[r²SCAN] amorphous InGaZnO4 with a low mass density of 5.24 g cm⁻³, O atom (bonded to 1 In and 2 Ga; 2.78 Å from the defect) at an O vacancy holding one H (charge -1; as H on metal; the missing O was bonded to 2 In and 1 Ga; nearest metals Ga at 1.8 Å, In at 2.2 Å, In at 2.5 Å, Ga at 3.2 Å and In at 3.5 Å) (remark: such values missed their lab check; a learned potential made the glass; metals trap two of the electrons, and in HSE06 such forms are almost never as stable as charge +1; includes a lasting rearrangement of the glass): ¹⁷O quadrupolar coupling constant C_Q = 4.80 MHz, η (EFG) = 0.79